DFT results

SevenNet-0 (machine-learned potential) run on ordered Hf0.75Ti0.25Ir3 (P4/mmm), neutral vacant Ir site (site 1 of 5), vs. pure elements, 32 atoms/cell finished: defect formation enthalpy ΔHf = 1.80 eV
r2SCAN+rVV10+SOC run on Ra2ZnBi2 (C2/c), neutral native Zn interstitial, vs. pure elements, 30 atoms/cell (remark: doubtful: it includes the strain energy of another functional's geometry) finished: defect formation enthalpy ΔHf = 1.08 eV